Computed values

According to DFT-r2SCAN, an O atom (bonded to 1 In, 1 Ga and 2 Zn; 3.59 Å from the defect) at interstitial H (charge +1; as a hydroxyl; nearest metals Ga at 2.4 Å, Zn at 2.7 Å, Zn at 2.9 Å, Zn at 2.9 Å and Ga at 3.1 Å) in underdense amorphous InGaZnO4 of density 5.24 g/cm³ (remark: not checked against measurements; a learned potential made the glass; without the cell's charged background, about 0.2 eV higher per unit of positive charge; with the core hole its sign may differ) has an initial-state O 1s binding-energy shift (relative to its element's mean in the defect-free film) of 0.19 eV and an initial-state O 1s binding-energy shift (relative to the same atom without the defect) of 0.05 eV.